First-principles data

When Te substituting for S in SnS (P21/m) (1 in 16) is calculated with vdW-DF3-opt2 (remark: doubtful: it includes the strain energy of another functional's geometry), the substitution energy is 0.9 eV.
We ran HSE on an As$_{Sb}$ center (site 2 of 2) in ordered In$_{0.75}$Ga$_{0.25}$P$_{0.5}$Sb$_{0.5}$ (P1) (sublattice concentration 1/8) and found that its calculated widest gap near the Fermi level is 0.234 eV and its calculated gap between filled and empty levels is 0.234 eV.
We ran AM05 on FeCo5Pt6 (P4/mmm) (remark: doubtful: it includes the strain energy of another functional's geometry) and found that its formation energy is -0.1 eV per atom.
When Ag$_{8}$Sb (I4/mmm) is calculated with optPBE-vdW (remark: doubtful: it includes the strain energy of another functional's geometry), the formation energy is 0.0 eV per atom.
We ran r2SCAN+SOC on Cu$_{4}$Hf$_{2}$Si$_{4}$Ti (C2/m) and found that its density of states within about 0.4 eV of the Fermi level is 0.412 states/eV per atom.
When Ga$_{2}$PoTe$_{3}$Zn (Cm) is calculated with LDA (remark: doubtful: it includes the strain energy of another functional's geometry), the formation energy is -0.2 eV per atom.
When a Sn$_{Al}$ center in AlSc$_{3}$Zn$_{8}$ (R3m) (sublattice concentration 1/4) is calculated with r²SCAN, the lattice constant a is 5.191 Å, the lattice constant c is 25.23 Å, the mean distance from the doped site to its 16 nearest neighbours is 3.113 Å and the change in volume per atom is 1.122 %.
When Fe$_{5}$Mn (P6/mmm) is calculated with PET-OMat-S (machine-learned potential), the bulk modulus is 90 GPa.